Computed values

| compound | case | theory | remark | result |
|---|---|---|---|---|
| bare Cu(110) | etch step CH3F(g) → CH3 (on 2 Cu) + F (on 2 Cu) (CH3F breaking its C-F bond), 1.08 nm² cell | rev-vdW-DF2//r²SCAN+rVV10 | not checked against measurements | adsorption energy before reaction (negative if bound) -0.20 eV; reaction energy (from the separated reactants to the product) -0.87 eV; energy of the same dissociation (from the separated reactants to its lowest product found, which may be bonded otherwise than in the equation) -1.10 eV |
| adsorbate-free amorphous HfO₂ | etch step CH3F(g) → CH3 (on 1 O) + F (on 1 Hf), with the surface's O-Hf formed, and Hf-O parted (CH3F breaking its C-F bond), periodic surface cell, 1.19 nm² in area | HSE06-D3(BJ)//r²SCAN+rVV10 | not checked against measurements; one patch of a glass that a learned potential made | adsorption energy before reaction (negative if bound) -0.96 eV; reaction energy (from the separated reactants to the product) -1.90 eV |
| β-Si3N4(0001) with 6.0 NH2 and 6.0 NH per nm² | reaction N-H* + TiF4 → N-TiF3* + HF (first ligand exchange), 1.50 nm² cell | r²SCAN+rVV10 | not checked against measurements | adsorption energy before reaction (negative if bound) -1.27 eV; reaction energy (from the separated reactants to the separated products) 0.44 eV; reaction energy (from the separated reactants to the separated products, at the best site found) 0.31 eV; reaction energy (from the separated reactants to the adsorbed products, before desorption) 0.15 eV; desorption energy of the gaseous product 0.29 eV |
| clean (111) surface of germanium in its 2×2 adatom reconstruction | reaction Sb(CH3)3(g) → Sb(CH3)2* + CH3* (dissociative adsorption; Sb(CH3)2 goes to the Ge adatom and CH3 to the Ge rest atom) at an adatom and the nearest rest atom (bare Ge and bare Ge), slab model with a 1.66 nm² lateral cell | RPBE//r²SCAN+rVV10 | not checked against measurements | adsorption energy before reaction (negative if bound) 0.19 eV; reaction energy (from the separated reactants to the product) -0.73 eV |
| clean (111) surface of silicon in its 2×2 adatom reconstruction | reaction PCl3(g) → PCl2* + Cl* (dissociative adsorption; PCl2 goes to the Si adatom and Cl to the Si rest atom) at an adatom and the nearest rest atom (bare Si and bare Si), slab model with a 1.54 nm² lateral cell | rev-vdW-DF2//r²SCAN+rVV10 | not checked against measurements | adsorption energy before reaction (negative if bound) -0.59 eV; reaction energy (from the separated reactants to the product) -2.50 eV |
| (101) surface of α-cristobalite SiO₂ with 4.9 F/nm² | ligand transfer F* + AlH(CH3)2 → H* + AlF(CH3)2, which hands H to a top Si atom (originally bonded to 3 O and 1 F), periodic surface cell, 1.63 nm² in area | ωB97M-V//r²SCAN+rVV10 with a CCSD(T) cluster correction | not checked against measurements | adsorption energy before reaction (negative if bound) -0.50 eV; reaction energy (from the separated reactants to the separated products) -0.50 eV; reaction energy (from the separated reactants to the adsorbed products, before desorption) -1.06 eV; desorption energy of the gaseous product 0.56 eV |
| GaN(0001) with three F for every four top Ga atoms | ligand transfer F* + Si(CH3)4 → CH3* + SiF(CH3)3, which hands CH3 to a top Ga atom (originally bonded to 3 N and 3 F), periodic surface cell, 1.40 nm² in area | ωB97M-V//r²SCAN+rVV10 | not checked against measurements; the polar slab has an unscreened field | adsorption energy before reaction (negative if bound) -0.97 eV; reaction energy (from the separated reactants to the adsorbed products, before desorption) -1.69 eV |
| OH-terminated β-Ga₂O₃(010) with 5.8 terminal OH/nm² plus 5.8 bridging OH/nm² | reaction OH* + phenol → OPh* + H2O (surface group's replacement), slab model with a 1.37 nm² lateral cell | HSE06-D3(BJ)//r²SCAN+rVV10 | not checked against measurements | adsorption energy before reaction (negative if bound) -1.03 eV; reaction energy (from the separated reactants to the separated products) -0.27 eV; reaction energy (from the separated reactants to the separated products, at the best site found) -0.43 eV; reaction energy (from the separated reactants to the adsorbed products, before desorption) -0.65 eV; desorption energy of the gaseous product 0.38 eV |
| hydroxylated wurtzite ZnO(0001), with 5.6 bridging OH per nm² | reaction O-H* + InMe2(dmp) → O-InMe(dmp)* + CH4 (first ligand exchange; dmp = 3-dimethylaminopropyl), 1.08 nm² cell | HSE06-D3(BJ)//r²SCAN+rVV10 | not checked against measurements; the polar slab has an unscreened field | adsorption energy before reaction (negative if bound) -1.19 eV; reaction energy (from the separated reactants to the separated products) -1.74 eV; reaction energy (from the separated reactants to the separated products, at the best site found) -2.00 eV; reaction energy (from the separated reactants to the adsorbed products, before desorption) -1.97 eV; desorption energy of the gaseous product 0.23 eV |
| bare InP(110) | reaction N2H4 → NHNH2* + H* (dissociative adsorption), 1.47 nm² cell | rev-vdW-DF2//r²SCAN+rVV10 | not checked against measurements | adsorption energy before reaction (negative if bound) -1.19 eV; reaction energy (from the separated reactants to the product) -0.53 eV; reaction energy (from the separated reactants to the product, at the best site found) -0.64 eV |
| rutile SnO₂(110), hydroxylated with 4.7 terminal OH/nm² and 4.7 bridging OH/nm² | reaction O-Sn(NMe2)3* + O3 → O-Sn(NMe2)2(NMeCH2-OOOH)* (oxidant's insertion; following O-H* + Sn(NMe2)4 → O-Sn(NMe2)3* + HNMe2; the grafted Sn is bonded to one O and one OH of the surface), slab model with a 1.29 nm² lateral cell | rev-vdW-DF2//r²SCAN+rVV10 | not checked against measurements; an electron probably moves on adsorption; its electronic state is in doubt; sensitive to the slab's thickness; the starting surface has a lower form; the surface has already gained unpaired spins | adsorption energy before reaction (negative if bound) -0.81 eV |
| 4H-SiC(112̄0):H surface | reaction AlCH3(g) + H* → AlH(CH3)* (insertion in a surface bond) at a surface Si atom, simulation box cross-sectional area: 1.07 nm2 | HSE06-D3(BJ)//r²SCAN+rVV10 | not checked against measurements | adsorption energy before reaction (negative if bound) -0.64 eV; reaction energy (from the separated reactants to the product) -1.33 eV |